First-principles data

r²SCAN with HSE06 band edges predicts that Ta2AlC on α-Ga2O3(0001) (remark: this method failed its lab check) has a φBn of -0.45 eV and a φBp of 5.07 eV.